Task: estimate the PBEsol ΔSCF on HSE06 geometries result for an O atom (bonded to 1 H at 0.98 Å, 1 Ga at 1.99 Å, 1 Zn at 2.17 Å and 1 In at 2.44 Å; bonded to the added H; 4.0 Å into the amorphous InGa3Zn2O8 from the interface) at Hf on Ga's site with added H (charge +2; 2.5 Å into the amorphous InGa3Zn2O8 from the interface) in a stack of all-amorphous Al2O3-on-InGa3Zn2O8 stack (remark: atoms' shifts narrowly missed their lab check; one small model of the interface; includes a wider rearrangement of the stack).
Answer: core-level O 1s binding-energy shift (relative to the mean line inside the amorphous InGa3Zn2O8 without the defect) 1.60 eV, initial-state part of the O 1s shift (relative to the mean line inside the amorphous InGa3Zn2O8 without the defect) 1.17 eV and final-state (screening) part of the O 1s shift (relative to the mean line inside the amorphous InGa3Zn2O8 without the defect) 0.43 eV

Task: estimate the PBE0-D3(BJ)//ωB97X-D3(BJ) result for the gas-phase dissociative ionization e⁻ + InMe(OMe) → In(OMe) + CH3⁺ + 2 e⁻ (remark: not checked against measurements).
Answer: thermochemical threshold energy at 0 K 10.67 eV

Task: estimate the CCSD(T)//ωB97X-D3(BJ) result for the SiF⁻ + SiH3 channel of dissociative attachment to Si(SiH3)F in the gas phase (remark: not checked against measurements).
Answer: thermochemical threshold energy at 0 K 1.56 eV

Q: What does r2SCAN+rVV10//rev-vdW-DF2 give for AlH2F* → AlH2* + F* on Rh(111) (remark: this method puts whole depositions too far uphill; a bond is so stretched that an adsorbate may be little more than its pieces; the slab's lower magnetic state isn't used)?
A: The reaction energy (each species adsorbed separately) is 2.28 eV.

Q: What does LAK on r2SCAN geometries give for an O atom (neighbours Ga at 1.82 Å (which has 5 O), Zn at 1.94 Å (4 O), In at 2.09 Å (5 O); 2.69 Å from the defect) at an O vacancy holding one H (charge -1; as H on metal; the missing O was bonded to 2 In and 2 Zn; nearest metals Zn at 1.6 Å, Zn at 2.2 Å, In at 2.3 Å, In at 2.6 Å and Zn at 3.1 Å) in InGaZnO4 in the amorphous phase (remark: such values missed their lab check; a learned potential made the glass; it may ionize in a larger cell; metals trap two of the electrons, and in HSE06 such forms are almost never as stable as charge +1; includes a lasting rearrangement of the glass)?
A: The quadrupole coupling C_Q of ¹⁷O is 5.15 MHz and the field-gradient asymmetry η is 0.40.

Task: estimate the r2SCAN+rVV10 result for 0.25 ML O(hcp)-(2×2)/Ru(0001) + 11.9 Cl(ads) per nm² (1.01 nm² surface cell) (remark: a rebuilt layer, which a real surface needn't reach).
Answer: number of broken back bonds in the cell 15

Task: estimate the harmonic transition-state theory on optB88-vdW//rev-vdW-DF2 result for *Al(CH3CH(CH2)CH3)2Cl → *Al(CH3CH(CH2)CH3)2 + *Cl on RhAl(110) (Al/Rh termination) (remark: the same calculation in rev-vdW-DF2 missed its lab check on barriers; an adsorbate has partly split).
Answer: log10 of the forward rate constant in s⁻¹ (200 °C) 10.1, log10 of the forward rate constant in s⁻¹ (300 °C) 10.6 and log10 of the forward rate constant in s⁻¹ (400 °C) 11.0

Task: estimate the TASK result for an O vacancy near the interface of amorphous Al2O3 on amorphous SiO2 (5.2 Å into the amorphous Al2O3 from interface 1, at a site bonded to 4 Al) (remark: one site in one model; not converged with the cell's size; the same calculation in HSE06 missed its lab check).
Answer: effective correlation energy U (charge -1) -0.35 eV

Q: What does r2SCAN molecular dynamics give for the recoil ejection of Hf from the surface of clean (-111) surface of monoclinic HfO2 (individual trajectory of hafnium recoiling perpendicularly outward from 0.91 Å below the slab's highest atom, initial kinetic energy 17.38 eV, 6 Hf–O bonds to the surface, 0 K, 1.31 nm² cell)?
A: The gain in potential energy (at 13.65 fs) is 2.00 eV, the gain in potential energy (at 25.26 fs) is 4.11 eV, the gain in potential energy (at 41.1 fs) is 6.55 eV, the gain in potential energy (at 58.99 fs) is 9.06 eV, the gain in potential energy (at 78.66 fs) is 10.49 eV and the gain in potential energy (at 108.3 fs) is 12.57 eV.

Task: estimate the DFT (r2SCAN) result for the 12 O atoms (those within 4 Å of the defect) at an O vacancy (charge +2; the missing O was bonded to 1 Ga and 3 Zn; nearest metals Zn at 2.3 Å, Zn at 2.4 Å, Ga at 2.7 Å, Zn at 2.7 Å and Zn at 3.2 Å) in amorphous gallium-zinc oxide (1:5 Ga:Zn) (remark: not checked against measurements; a learned potential made the glass; without the cell's charged background, about 0.2 eV higher per unit of positive charge).
Answer: mean initial-state O 1s binding-energy shift (relative to the same atoms without the defect) 0.32 eV

Q: What does DFT-PBEsol give for zinc-blende BP (F-43m)?
A: The distance from B to P (the 4 nearest P) is 1.96 Å and the stretching force constant between B and P (the 4 nearest P) is 9.5 eV/Å².

Q: What does HSE06 on r2SCAN+rVV10 geometries give for an unsupported (111) nanosheet comprising 3 cationic layers of orthorhombic Pca21-ZrO2 (c-axis polarization, 1×2 surface periodicity, positive face gaining and negative face losing 1 O²⁻ per 92 Å²) (remark: not checked against measurements; the k-mesh can miss a band edge)?
A: The electron affinity (from the bulk band edge, polarization's positive face) is 2.45 eV and the electron affinity (from the bulk band edge, polarization's negative face) is 2.30 eV.

Task: estimate the LAK on r2SCAN geometries result for an O atom (bonded to 2 In and 1 Zn; 3.13 Å from the defect) at an O vacancy holding one H (charge +1; as H on metal; the missing O was bonded to 2 Ga and 1 Zn; nearest metals Ga at 1.8 Å, Zn at 1.9 Å, Ga at 2.6 Å, Ga at 2.7 Å and Ga at 3.7 Å) in amorphous In-Ga-Zn-O (In:Ga:Zn = 2:1:1) (remark: such values missed their lab check; a learned potential made the glass).
Answer: quadrupole coupling C_Q of ¹⁷O 3.97 MHz

Task: estimate the a collision-limit estimate on ωB97M-V//PBE0-D3(BJ) result for the gas-phase reaction AlCl2(NHMe) → AlCl2 + NHMe (remark: not checked against measurements).
Answer: log10 of an upper bound on the high-pressure rate constant in s⁻¹ (200 °C) -27.4, log10 of an upper bound on the high-pressure rate constant in s⁻¹ (300 °C) -19.3 and log10 of an upper bound on the high-pressure rate constant in s⁻¹ (400 °C) -13.7

Task: estimate the ωB97X-D3(BJ) result for the transition state (TS) for gas-phase formation of Al(OSi(OSiH3)3)(CH3)2 and C2H6 from Al(CH3)3 and Si(OCH3)(OSiH3)3 (singlet path; second reactant: a molecular model of a methoxy group; surface modeled: silica).
Answer: Al-C distance (breaking bond) 2.09 Å, Al-C Mayer bond order (breaking bond) 0.71, C-O distance (breaking bond) 2.18 Å, C-O Mayer bond order (breaking bond) 0.22, Al-O distance (forming bond) 1.80 Å and Al-O Mayer bond order (forming bond) 0.69

Task: estimate the PBEsol on HSE06 geometries result for a vacancy of In in zinc-blende InP (F-43m) (charge -2, spin 1/2, about C3v symmetry, nucleus: In with 4 P at 2.56 Å, 6.36 Å from the atom with the most spin, mean of 3 alike) (remark: the isotropic part lacks core polarization).
Answer: isotropic ¹¹⁵In hyperfine coupling a 6.42 MHz and axial ¹¹⁵In hyperfine coupling b (A∥ = a + 2b) 3.36 MHz

Task: estimate the B2GP-PLYP-D3(BJ)//ωB97X-D3(BJ) result for the gas-phase dissociative ionization e⁻ + Cu(nacnac)(CO) → Cu(nacnac) + CO⁺ + 2 e⁻ (nacnac: N,N'-dimethyl-2,4-pentanediiminato) (remark: not checked against measurements).
Answer: thermochemical threshold energy at 0 K 15.58 eV

Q: What does HISS give for a Ge dangling bond (backed by two Ge and one O) with added H near the interface of Al2O3 on Ge(001) (0.8 Å into the Ge from interface 1, the upper (001) face of Ge against Al2O3) (remark: one site in one model; shallow levels aren't counted; a lower structure may be missing)?
A: The stable charge across the gap of Ge is 0.00 e.

Task: estimate the r2SCAN+rVV10 result for SnS-structured SnS in the monolayer limit (-2% strain in the AC direction, ZZ lattice constant fixed, relaxed from a polar geometry) (remark: not checked against measurements).
Answer: lattice constant along the armchair axis 4.249 Å, lattice constant along the zigzag axis 3.965 Å, thickness between its outer atomic planes 3.00 Å, polar displacement of the metals along the armchair axis 0.377 Å, in-plane 2D polarization 315 pC/m and effective charge of a metal atom over its polar displacement 4.4 e

Q: What does rev-vdW-DF2//r2SCAN+rVV10 give for the reaction SiH4(g) + H* → SiH3* + H2(g) (exchange with a surface group; the molecule's Si atom gives one of its own H atoms to the leaving group, and takes the surface's) at a surface In atom on H-terminated InN(0001) (three-quarters of the surface atoms H-terminated, A = 1.30 nm² per cell) (remark: not checked against measurements; the saddle covers only part of the step)?
A: The activation barrier (from the adsorbed state) is 0.89 eV, the transition-state energy (relative to the separated reactants) is 0.45 eV and the reverse barrier (from the adsorbed products) is 0.95 eV.

Task: estimate the B2GP-PLYP-D3(BJ)//ωB97X-D3(BJ) result for electron ionization of gaseous Al(SiH3)2 with neutral loss of Al(SiH3) to leave SiH3⁺ and 2 free electrons (remark: not checked against measurements).
Answer: thermochemical threshold energy at 0 K 9.70 eV

Q: What does binary-encounter-Bethe (BEB) theory on Hartree-Fock orbitals with an ωB97M-V threshold give for gaseous PMe2Ph (name: dimethyl(phenyl)phosphine) (remark: not checked against measurements)?
A: The total electron-impact ionization cross section at 10 eV is 0.635 Å², the total electron-impact ionization cross section at 12 eV is 1.80 Å², the total electron-impact ionization cross section at 15 eV is 3.88 Å², the total electron-impact ionization cross section at 20 eV is 8.46 Å², the total electron-impact ionization cross section at 30 eV is 15.3 Å² and the total electron-impact ionization cross section at 50 eV is 20.8 Å².

Task: estimate the HSE06 ΔSCF on r2SCAN+rVV10 geometries result for a surface Al atom (bonded to 3 N, and to O of the adsorbate; 0.1 Å above the adsorbate-free surface's top heavy atom) beside reacted H2O (split into OH (on Al) and H (on N)) on clean AlN(10-10) surface (θ = 1.08 nm⁻²) (remark: its lab check passed, but had no case like this; its calibration, in a metal, may not carry over; other products may be lower).
Answer: core-level Al 2p3/2 binding energy (from the vacuum level of the adsorbate-free surface, calibrated to one measured line) 77.72 eV

Q: What does optB88-vdW//rev-vdW-DF2 give for the reaction SiH2OCH(CH2N(CH3)2)(CH3)* → dmap* + SiH2* on Cu(111) (dmap: 1-dimethylamino-2-propoxide) (remark: not checked against measurements)?
A: The reaction energy (each species adsorbed separately) is 0.76 eV.